Simulation summary

When the reaction SiClI3* → SiI3* + Cl* on Si-terminated NiSi2(111) is calculated with RPBE//rev-vdW-DF2 (remark: not checked against measurements), the ΔE of reaction with adsorbates at infinite separation is -1.08 eV.
We ran DFT-r2SCAN on a Zn atom (bonded to 4 O; 2.86 Å from the defect) at an O vacancy (charge 0; the missing O was bonded to 2 In and 1 Ga; nearest metals Ga at 1.7 Å, In at 2.0 Å, In at 2.5 Å, Zn at 2.9 Å and In at 3.0 Å) in InGaZnO4 (amorphous, quench rate = 270 K/ps) (remark: not checked against measurements; a learned potential made the glass; with the core hole its sign may differ) and found that its initial-state Zn 1s core-level shift (CLS) from the mean Zn binding energy in the defect-free film is 0.06 eV and its initial-state zinc 1s core-electron binding energy minus that of the same atom without the defect is 0.00 eV.
When the reaction HfCl4 → HfCl3* + Cl* at a full inhibitor layer of aniline (bound by aniline → aniline*; 1.8 per nm²) on bare (111) face of platinum (A = 1.67 nm², P = 10 Pa) is calculated with transition-state theory on rev-vdW-DF2//r2SCAN+rVV10 (remark: not checked against measurements; from a constrained structure, not a true saddle; the product can fall back, so it assumes a further step that takes 1 s; the top may be a constrained point on the way into the layer; with estimated vibrations), the log10 of the site-normalized net reaction rate in s⁻¹ at 150 °C, with competing channels neglected is 4.1, the log10 of the site-normalized net reaction rate in s⁻¹ at 250 °C, with competing channels neglected is 2.3 and the log10 of the site-normalized net reaction rate in s⁻¹ at 350 °C, with competing channels neglected is 0.0.
We ran B2GP-PLYP-D3(BJ)//ωB97X-D3(BJ) on the cleavage of gaseous (InCl3)2 into the monomer anion InCl3⁻ and a neutral InCl3 monomer upon electron capture (remark: not checked against measurements) and found that its 0 K thermochemical limit for the reaction is -1.00 eV.